Computed values

Q: What does Boltzmann equation in the hybrid HSE06, with La's mass set to 45 give for LaCr3(BO3)4 (space group R32) (temperature: 300, mass of: La, mass: 45.0)?
A: The phonon ⟨Γ/ω⟩ at room temperature (HSE06, BTE, modified mass for one element) is 0.90 %, the off-diagonal share of the phonon thermal conductivity at room temperature in an HSE06 BTE calculation with the mass of one atomic species changed is 4.00 %, the four-phonon scattering fraction for heat-carrying phonons at room temperature (BTE, HSE06, one element's mass changed) is 14.0 % and the κL-weighted median phonon MFP at room temperature (HSE06 BTE, one element's atomic mass modified) is 35.6 nm.

Task: estimate the Boltzmann equation in the hybrid HSE06, with Mg's mass set to 137.3 result for MgFeCrO₄ (space group Imma, No. 74) (temperature: 300, mass of: Mg, mass: 137.3).
Answer: phonon ⟨Γ/ω⟩ at room temperature (HSE06, BTE, modified mass for one element) 1.11 %, off-diagonal share of the phonon thermal conductivity at room temperature in an HSE06 BTE calculation with the mass of one atomic species changed 1.53 %, four-phonon scattering fraction for heat-carrying phonons at room temperature (BTE, HSE06, one element's mass changed) 2.7 % and κL-weighted median phonon MFP at room temperature (HSE06 BTE, one element's atomic mass modified) 169.7 nm

Q: What does Boltzmann equation in the hybrid HSE06, with Mg's mass set to 63.5 give for Cu₂Mg(PO₄)₂ (space group P1, No. 1) (temperature: 300, mass of: Mg, mass: 63.5)?
A: The phonon ⟨Γ/ω⟩ at room temperature (HSE06, BTE, modified mass for one element) is 1.75 %, the off-diagonal share of the phonon thermal conductivity at room temperature in an HSE06 BTE calculation with the mass of one atomic species changed is 3.94 %, the four-phonon scattering fraction for heat-carrying phonons at room temperature (BTE, HSE06, one element's mass changed) is 9.4 % and the κL-weighted median phonon MFP at room temperature (HSE06 BTE, one element's atomic mass modified) is 49.5 nm.

Q: What does Boltzmann equation in the hybrid HSE06, with Y's mass set to 138.9 give for YMoO₃ (space group Pnma, No. 62) (temperature: 300, mass of: Y, mass: 138.9)?
A: The phonon ⟨Γ/ω⟩ at room temperature (HSE06, BTE, modified mass for one element) is 4.40 %, the off-diagonal share of the phonon thermal conductivity at room temperature in an HSE06 BTE calculation with the mass of one atomic species changed is 19.92 %, the four-phonon scattering fraction for heat-carrying phonons at room temperature (BTE, HSE06, one element's mass changed) is 21.4 % and the κL-weighted median phonon MFP at room temperature (HSE06 BTE, one element's atomic mass modified) is 6.8 nm.

Q: What does Boltzmann equation in the hybrid HSE06, with La's mass set to 88.9 give for LaMoO₃ (space group Pnma, No. 62) (temperature: 300, mass of: La, mass: 88.9)?
A: The phonon ⟨Γ/ω⟩ at room temperature (HSE06, BTE, modified mass for one element) is 2.15 %, the off-diagonal share of the phonon thermal conductivity at room temperature in an HSE06 BTE calculation with the mass of one atomic species changed is 7.59 %, the four-phonon scattering fraction for heat-carrying phonons at room temperature (BTE, HSE06, one element's mass changed) is 7.2 % and the κL-weighted median phonon MFP at room temperature (HSE06 BTE, one element's atomic mass modified) is 29.8 nm.

Task: estimate the Boltzmann equation in the hybrid HSE06, with C's mass set to 36 result for Zr₃PdC (space group Cmcm, No. 63) (temperature: 300, mass of: C, mass: 36.0).
Answer: phonon ⟨Γ/ω⟩ at room temperature (HSE06, BTE, modified mass for one element) 0.62 %, off-diagonal share of the phonon thermal conductivity at room temperature in an HSE06 BTE calculation with the mass of one atomic species changed 1.47 %, four-phonon scattering fraction for heat-carrying phonons at room temperature (BTE, HSE06, one element's mass changed) 4.0 % and κL-weighted median phonon MFP at room temperature (HSE06 BTE, one element's atomic mass modified) 25.6 nm

Q: What does Boltzmann equation in the hybrid HSE06, with N's mass set to 56 give for Hf₂GaN (space group P6₃/mmc, No. 194) (temperature: 300, mass of: N, mass: 56.0)?
A: The phonon ⟨Γ/ω⟩ at room temperature (HSE06, BTE, modified mass for one element) is 0.69 %, the off-diagonal share of the phonon thermal conductivity at room temperature in an HSE06 BTE calculation with the mass of one atomic species changed is 0.71 %, the four-phonon scattering fraction for heat-carrying phonons at room temperature (BTE, HSE06, one element's mass changed) is 5.5 % and the κL-weighted median phonon MFP at room temperature (HSE06 BTE, one element's atomic mass modified) is 38.4 nm.

Q: What does Boltzmann equation in the hybrid HSE06, with Te's mass set to 24.3 give for La₄AuTe₃ (space group Cmmm, No. 65) (temperature: 300, mass of: Te, mass: 24.3)?
A: The phonon ⟨Γ/ω⟩ at room temperature (HSE06, BTE, modified mass for one element) is 0.69 %, the off-diagonal share of the phonon thermal conductivity at room temperature in an HSE06 BTE calculation with the mass of one atomic species changed is 1.23 %, the four-phonon scattering fraction for heat-carrying phonons at room temperature (BTE, HSE06, one element's mass changed) is 34.3 % and the κL-weighted median phonon MFP at room temperature (HSE06 BTE, one element's atomic mass modified) is 63.1 nm.

Q: What does Boltzmann equation in the hybrid HSE06, with Al's mass set to 114.8 give for Mg₂AlCr₃S₈ (space group R3̄m, No. 166) (temperature: 300, mass of: Al, mass: 114.8)?
A: The phonon ⟨Γ/ω⟩ at room temperature (HSE06, BTE, modified mass for one element) is 0.69 %, the off-diagonal share of the phonon thermal conductivity at room temperature in an HSE06 BTE calculation with the mass of one atomic species changed is 1.90 %, the four-phonon scattering fraction for heat-carrying phonons at room temperature (BTE, HSE06, one element's mass changed) is 3.7 % and the κL-weighted median phonon MFP at room temperature (HSE06 BTE, one element's atomic mass modified) is 179.4 nm.

Q: What does Boltzmann equation in the hybrid HSE06, with W's mass set to 96 give for double perovskite Ba₂MnWO₆ (temperature: 300, mass of: W, mass: 96.0)?
A: The phonon ⟨Γ/ω⟩ at room temperature (HSE06, BTE, modified mass for one element) is 2.66 %, the off-diagonal share of the phonon thermal conductivity at room temperature in an HSE06 BTE calculation with the mass of one atomic species changed is 9.45 %, the four-phonon scattering fraction for heat-carrying phonons at room temperature (BTE, HSE06, one element's mass changed) is 15.4 % and the κL-weighted median phonon MFP at room temperature (HSE06 BTE, one element's atomic mass modified) is 8.2 nm.

Q: What does Boltzmann equation in the hybrid HSE06, with Pb's mass set to 40 give for PbVO3 (space group P4mm) (temperature: 300, grain: 50, mass of: Pb, mass: 40.0)?
A: The phonon ⟨Γ/ω⟩ at room temperature (HSE06, BTE, modified mass for one element) is 1.68 %, the off-diagonal share of the phonon thermal conductivity at room temperature in an HSE06 BTE calculation with the mass of one atomic species changed is 1.51 %, the four-phonon scattering fraction for heat-carrying phonons at room temperature (BTE, HSE06, one element's mass changed) is 7.2 % and the κL-weighted median phonon MFP at room temperature (HSE06 BTE, one element's atomic mass modified) is 36.6 nm.

Q: What does Boltzmann equation in the hybrid HSE06, with Ir's mass set to 40 give for Cs4IrO4 (space group C2/m) (temperature: 300, mass of: Ir, mass: 40.0)?
A: The phonon ⟨Γ/ω⟩ at room temperature (HSE06, BTE, modified mass for one element) is 7.09 %, the off-diagonal share of the phonon thermal conductivity at room temperature in an HSE06 BTE calculation with the mass of one atomic species changed is 20.16 %, the four-phonon scattering fraction for heat-carrying phonons at room temperature (BTE, HSE06, one element's mass changed) is 18.4 % and the κL-weighted median phonon MFP at room temperature (HSE06 BTE, one element's atomic mass modified) is 9.8 nm.

Task: estimate the Boltzmann equation in the hybrid HSE06, with Ba's mass set to 87.6 result for BaSr₂Y₂Cu₂PtO₁₀ (space group Cm, No. 8) (temperature: 300, mass of: Ba, mass: 87.6).
Answer: phonon ⟨Γ/ω⟩ at room temperature (HSE06, BTE, modified mass for one element) 4.05 %, off-diagonal share of the phonon thermal conductivity at room temperature in an HSE06 BTE calculation with the mass of one atomic species changed 25.06 %, four-phonon scattering fraction for heat-carrying phonons at room temperature (BTE, HSE06, one element's mass changed) 13.2 % and κL-weighted median phonon MFP at room temperature (HSE06 BTE, one element's atomic mass modified) 10.0 nm

Task: estimate the Boltzmann equation in the hybrid HSE06, with Ba's mass set to 226 result for BaY₂NiO₅ (space group Immm, No. 71) (temperature: 300, mass of: Ba, mass: 226.0).
Answer: phonon ⟨Γ/ω⟩ at room temperature (HSE06, BTE, modified mass for one element) 5.45 %, off-diagonal share of the phonon thermal conductivity at room temperature in an HSE06 BTE calculation with the mass of one atomic species changed 19.43 %, four-phonon scattering fraction for heat-carrying phonons at room temperature (BTE, HSE06, one element's mass changed) 16.4 % and κL-weighted median phonon MFP at room temperature (HSE06 BTE, one element's atomic mass modified) 5.8 nm

Q: What does Boltzmann equation in the hybrid HSE06, with S's mass set to 79 give for MnGa2S4 (space group I-4) (temperature: 300, mass of: S, mass: 79.0)?
A: The phonon ⟨Γ/ω⟩ at room temperature (HSE06, BTE, modified mass for one element) is 0.79 %, the off-diagonal share of the phonon thermal conductivity at room temperature in an HSE06 BTE calculation with the mass of one atomic species changed is 0.71 %, the four-phonon scattering fraction for heat-carrying phonons at room temperature (BTE, HSE06, one element's mass changed) is 8.8 % and the κL-weighted median phonon MFP at room temperature (HSE06 BTE, one element's atomic mass modified) is 98.1 nm.

Q: What does Boltzmann equation in the hybrid HSE06, with Li's mass set to 100 give for LiCa₂FeN₂ (space group P4₂/mnm, No. 136) (temperature: 300, mass of: Li, mass: 100.0)?
A: The phonon ⟨Γ/ω⟩ at room temperature (HSE06, BTE, modified mass for one element) is 1.67 %, the off-diagonal share of the phonon thermal conductivity at room temperature in an HSE06 BTE calculation with the mass of one atomic species changed is 4.90 %, the four-phonon scattering fraction for heat-carrying phonons at room temperature (BTE, HSE06, one element's mass changed) is 7.1 % and the κL-weighted median phonon MFP at room temperature (HSE06 BTE, one element's atomic mass modified) is 12.2 nm.